Crystal & Symmetry & Method & Result \\
\hline
rhombohedral Al2Zn15Zr2 & #166 & r2SCAN meta-GGA & absorptive part ε2 of the interband dielectric function averaged from 800 to 2500 nm 37 \\
monoclinic BiPbKSe3 & #11 & r²SCAN shifted to the HSE06 gap+SOC & long-wavelength refractive index 3.52; optical permittivity ε_opt 12.4; n at 589 nm 4.29; optical birefringence (λ → ∞) 0.297; birefringence at a wavelength of 589 nm 0.474; photon energy at which the direct absorption coefficient reaches 1 μm⁻¹ 1.15 eV \\
tetragonal RuAcAsH & #129 & r2SCAN meta-GGA & absorptive part ε2 of the interband dielectric function averaged from 800 to 2500 nm 8.3 \\
trigonal Pt2Mg3 & #164 & r2SCAN meta-GGA & imaginary dielectric function ε2 (interband only) at 0.5 eV 49; imaginary dielectric function ε2 (interband only) at 0.75 eV 34; imaginary dielectric function ε2 (interband only) at 1 eV 19; imaginary dielectric function ε2 (interband only) at 1.25 eV 23; imaginary dielectric function ε2 (interband only) at 1.5 eV 22; imaginary dielectric function ε2 (interband only) at 2 eV 14 \\
Y2NiB4O10 & P21/c & r²SCAN+U & bulk modulus 208 GPa \\
monoclinic AgTlLiBr3 & #11 & r²SCAN+rVV10 shifted to the HSE06 gap & photon energy at which the direct absorption coefficient reaches 1 μm⁻¹ 3.42 eV; computed excess of the optical onset over the energy gap 0.26 eV; photon energy at which the direct absorption coefficient reaches 10 μm⁻¹ 4.41 eV; α_dir(589 nm) 0.00 per μm; ideal solar conversion efficiency of a 0.5 micron thick PV cell without phonon-assisted absorption 1.6 % \\
trigonal ordered Zr0.5Ti1.5CSb & #156 & r2SCAN meta-GGA & imaginary dielectric function ε2 (interband only) at 3 eV 13; imaginary dielectric function ε2 (interband only) at 5 eV 12 \\
orthorhombic Y3SeS2 & #71 & r2SCAN meta-GGA & R at λ = 450 nm 31 %; R at λ = 550 nm 72 %; R at λ = 633 nm 82 %; R at λ = 650 nm 83 % \\
monoclinic FeHP2O7 & #14 & r²SCAN+U & nearest-neighbour H–O distance 0.98 angstrom; nearest-neighbour P–O distance 1.50 angstrom; nearest-neighbour Fe–O distance 1.94 angstrom \\
Y2FeIn & P4/mmm & r2SCAN meta-GGA & imaginary dielectric function ε2 (interband only) at 3 eV 19; imaginary dielectric function ε2 (interband only) at 5 eV 6.6 \\
trigonal AcCaNaCl6 & #163 & r²SCAN+rVV10 & magnitude of the Ca quadrupole coupling constant 0.619 MHz; highest-frequency Ca NQR line 0.133 MHz; EFG tensor eigenvalue Vzz for Ac 17.6 ×10²¹ V/m²; Ac-site field-gradient asymmetry parameter 0.00; EFG tensor eigenvalue Vzz for Cl -3.81 ×10²¹ V/m²; Cl-site field-gradient asymmetry parameter 0.32 \\
SrLaAsS & R3m & r²SCAN+rVV10 & bulk modulus 59 GPa \\
monoclinic Ga3Ir2La2 & #12 & r2SCAN meta-GGA & mean Bader basin volume V_Bader of La 22.2 Å3; mean Bader basin volume V_Bader of Ir 24.4 Å3; mean Bader basin volume V_Bader of Ga 17.2 Å3 \\
rhombohedral La3CaBa4Te8 & #166 & r²SCAN+rVV10 & Drude plasma energy ħΩ_p 3.19 eV; rms electron group velocity at EF 6.13 ×10⁵ m/s; ρ0 × λ 30.3 ×10⁻¹⁶ Ω m² \\
CsRu(NH3)6(ClO4)2Cl2 & R-3 & r²SCAN+rVV10 & magnitude of the Ru quadrupole coupling constant 255 MHz; highest-frequency Ru NQR line 76.6 MHz; EFG tensor eigenvalue Vzz for N -3.54 ×10²¹ V/m²; N-site field-gradient asymmetry parameter 0.07; magnitude of the N quadrupole coupling constant 1.75 MHz; highest-frequency N NQR line 1.34 MHz \\
tetragonal CoMg2LaSr & #123 & r2SCAN meta-GGA & d(log moment)/d(log volume) 3.02; bulk modulus B 33.0 GPa \\